Simulation summary

Compound  Symmetry  System  Method  Enthalpy of formation [eV atom⁻¹]
Sb4Se3Te3  Cm  sheet, 1 layer  PBE+D3(BJ)  -0.10
Zn2Cd2SSe3  Pm  -  DFT-PBE  -0.67